Calculated properties

When Ag2Au2AsP3O8 (space group Pm, monoclinic) is calculated with HSE06+D3(BJ), the computed energy band gap is 0.38 eV. When the (11-20) face of MgZn4S3Te2 (space group R3m, rhombohedral) (slab thickness = 8.0 Å) is calculated with rev-vdW-DF2 (remark: doubtful: it includes the strain energy of another functional's geometry), the surface formation energy is 0.30 J/m2. We ran LDA on Pb substituting for Ag in AgBi2O3F (space group P21/m, monoclinic) (1/4 substitution) and found that its computed largest spacing between adjacent energy levels near the Fermi level is 1.438 eV and its computed energy gap between occupied and unoccupied states is 0.000 eV. We ran r2SCAN+SOC on the (1 1 0) face of TaPt5 (space group C2/m, monoclinic) (slab thickness = 14.1 Å) and found that its density of states N(E) averaged over approximately EF ± 0.2 eV is 0.611 states/eV per atom. We ran WC on the (100) surface of ScSbTe (space group I4/mmm) (4.1 Å film) and found that its valence band maximum below the vacuum level is 4.84 eV. When the (1 1 0) face of Zr2AuAg (space group P4/mmm, tetragonal) (slab thickness = 8.6 Å) is calculated with WC, the density of states N(E) averaged over approximately EF ± 0.2 eV is 1.278 states/eV per atom. We ran PET-MAD-S 1.6 (machine-learned potential) on a neutral Ga vacancy (site 1 of 2) in Ga5AlAs6 (space group P31m) (36-atom cell, from the pure elements) and found that its formation energy is 3.67 eV. When the (1 0 0) face of Fe8Pt (space group I4/mmm, tetragonal) (slab thickness = 4.3 Å) is calculated with r²SCAN, the density of states N(E) averaged over approximately EF ± 0.2 eV is 1.004 states/eV per atom, the electron spin polarization in an energy window around EF is -63.35 % and the maximum site-projected spin moment is 3.125 μB. We ran SCAN+rVV10 on Li2RhGa (space group F-43m, cubic) and found that its density of states N(E) averaged over approximately EF ± 0.4 eV is 0.291 states/eV per atom. We ran PET-OMat-S (machine-learned potential) on the (1 0 0) face of Hg2Zn3S5 (space group Imm2, orthorhombic) (slab thickness = 7.8 Å) and found that its surface formation energy is 0.26 J/m2. We ran HSE06 on the neutral S vacancy (site 4 of 4) in a sheet of scandium thiophosphate (36 atoms/cell) and found that its computed largest spacing between adjacent energy levels near the Fermi level is 2.554 eV and its computed energy gap between occupied and unoccupied states is 2.554 eV. When the (11-20) surface of CuZnTe2 (space group P3m1) (6.2 Å film) is calculated with r²SCAN, the surface formation energy is 0.40 J/m2.